V2MgAg2BaO8 (No. 147), La-for-Ba substitution (La_Ba)
functional: r2SCAN with HSE06 band edges
remark: further charges may be stable
(0/+1) level relative to the valence band maximum: 3.59 eV
(0/+1) level's depth below the conduction band minimum: 0.83 eV

CdCu2GeSeS3 (No. 8), neutral Ge vacancy (VGe), Ge-rich regime
functional: DFT-r2SCAN
remark: ends as Cu on Ge's site beside a vacancy of Cu
ΔEf: 2.10 eV